Simulation summary

r2SCAN meta-GGA run on orthorhombic V-Ni compound V₃Ni₅ (space group Pbam), zirconium dopant on a vanadium site (next to 8 Ni and 4 V), 1 of 12 replaced finished: a = 5.155 Å, b-axis lattice constant = 10.29 Å, unit cell dimension c = 3.482 Å, mean distance between the dopant and its 12 nearest neighbours = 2.647 Å, volumetric strain based on volume per atom = 2.513 %
PET-OMat-S (machine-learned potential) run on monoclinic Nb-V-Cu compound Nb₃VCu₈ (space group C2/m) finished: transverse acoustic velocity vT in polycrystalline form = 2.117 km s⁻¹, Debye temperature from elastic constants = 298.3 K
r2SCAN meta-GGA run on monoclinic Sr₂Nb₂O₇ (strontium niobium oxide) (space group C2/m), (110) surface, 5.6 Å thick film finished: calculated Eg^dir = 4.480 eV [lab value: bulk Sr2Nb2O7 (layered perovskite, Cmc21): band gap 3.9 eV]
HSE06 hybrid DFT run on AuGaS2 (space group R-3m), As substituting for S, 1 in 14 finished: calculated largest spacing between adjacent energy levels near the Fermi level = 1.148 eV, calculated E_LUMO − E_HOMO = 0.000 eV
DFT (PBEsol) run on tetragonal SrHfO3 (space group I4/mcm), Rh substituting for Hf, 1 in 6 finished: net μ_spin per cell = 1 μ_B, largest single-site spin moment (m_max) = 0.482 μ_B
r2SCAN meta-GGA run on ErPdCu4 (space group F-43m), Ni substituting for Pd, 1 in 4 finished: DOS within ~0.4 eV of EF = 0.669 states/eV per atom, spin polarization ratio near the Fermi energy = -26.38 %, net μ_spin per cell = 12.46 μ_B, largest single-site spin moment (m_max) = 2.938 μ_B
DFT (PBEsol) run on hexagonal TiNbGe (titanium niobium germanide) (space group P-62m) finished: formation energy from the elements = -0.6 eV/atom
HSE06 hybrid DFT run on Al4N2PAs (space group P3m1), (11-20) surface, 8.8 Å film (remark: doubtful: it includes the strain energy of another functional's geometry) finished: γ_surf = 0.2 J/m2
DFT-LDA run on rhombohedral Ag-Al compound AgAl (space group R-3m), cadmium dopant on an aluminum site (next to 3 Ag and 9 Al), 1 of 16 replaced (remark: doubtful: it includes the strain energy of another functional's geometry) finished: energy of substitution = 0.5 eV
HSE06+D3 run on rhombohedral BiCuSeTe (space group R-3m), 2D slab, 1 monolayer finished: cleavage energy Ecl = 0.2 J/m2
DFT (PBEsol) run on orthorhombic Sc-Ir-Cu compound Sc₃Ir₂Cu (space group Cmmm) finished: Debye temperature from elastic constants = 328.1 K
optB86b-vdW run on Pd2AsTe (space group P-6m2), (11-20) surface, 4.0 Å film (remark: doubtful: it includes the strain energy of another functional's geometry) finished: γ_surf = 0.6 J/m2
r2SCAN meta-GGA run on hexagonal Pd-Ni compound Pd₃Ni(0001) slab (space group P6₃/mmc), 4.4 Å thick film finished: average distance from each atom to its closest neighbor = 2.554 Å, film thickness (nucleus to nucleus) = 2.232 Å, shortest interatomic distance d_min = 2.554 Å
DFT (PBEsol) run on monoclinic BNa₃S₃ (space group C2/c), neutral sodium vacancy (site 1 of 2), supercell size: 28 atoms finished: net μ_spin per cell = 1 μ_B, largest single-site spin moment (m_max) = 0.086 μ_B
HSE06 hybrid DFT run on trigonal K₃V₅O₁₄ (potassium vanadium oxide) (space group P31m), tin dopant on a vanadium site (4-fold site), 1 of 10 replaced finished: calculated largest spacing between adjacent energy levels near the Fermi level = 2.497 eV, net μ_spin per cell = 1 μ_B, largest single-site spin moment (m_max) = 0.274 μ_B
PET-OMat-S (machine-learned potential) run on monoclinic Ti₃MoN₂ (titanium molybdenum nitride) (space group C2/m), (100) surface, 8.5 Å thick film finished: γ_surf = 1.6 J/m2
DFT (PBEsol) run on tetragonal Pb₂SeTe (space group P4/nmm), neutral lead-on-selenium antisite defect, supercell size: 32 atoms (remark: doubtful) finished: net μ_spin per cell = 0.359 μ_B, largest single-site spin moment (m_max) = 0.072 μ_B
r²SCAN+D3(BJ) run on monoclinic Bi₅SbSe₃Te₆ (space group Cm), 2D slab, 1 monolayer finished: average distance from each atom to its closest neighbor = 2.995 Å, z_max − z_min of the atomic positions = 7.458 Å, a = 4.281 Å, b-axis lattice constant = 22.22 Å
PET-MAD-S 1.6 (machine-learned potential) run on Zr3Pt2AuAl3 (space group P-62m) (remark: doubtful: it relaxed to a cell whose proportions differ from the given one's by over 8%) finished: VRH shear modulus G = 51.74 GPa, Young's modulus (Voigt–Reuss–Hill average) = 139.1 GPa, stiffness matrix element C11 = 237.4 GPa, stiffness matrix element C12 = 85.48 GPa, stiffness matrix element C13 = 139.8 GPa, stiffness matrix element C33 = 150.4 GPa
DFT (PBEsol) run on Ti2MoCu (space group Fm-3m), (110) surface, 6.5 Å film finished: DOS within ~0.2 eV of EF = 1.068 states/eV per atom
r2SCAN meta-GGA run on monoclinic Mg-Pd-Sn compound Mg₅Pd₆Sn(001) slab (space group P2/m), 6.6 Å thick film finished: work function = 4.2 eV
PET-OMAD-S (machine-learned potential) run on tetragonal Ta-Mo-Pt compound Ta₅Mo₄Pt (space group P4/mmm) finished: stiffness matrix element C44 = 56.64 GPa, Hill-averaged Poisson ratio = 0.363, aggregate compressional wave velocity VP = 4.558 km s⁻¹, transverse acoustic velocity vT in polycrystalline form = 2.116 km s⁻¹, Debye temperature from elastic constants = 279.4 K
r²SCAN+D3(BJ) run on rhombohedral ClHSc (space group R-3m), 2D slab, 3 ML finished: work function = 3.7 eV
r2SCAN meta-GGA run on XA-type CoGaMn₂(110) slab, 6.0 Å thick film finished: DOS within ~0.2 eV of EF = 0.500 states/eV per atom, spin polarization ratio near the Fermi energy = -3.20 %, largest single-site spin moment (m_max) = 3.976 μ_B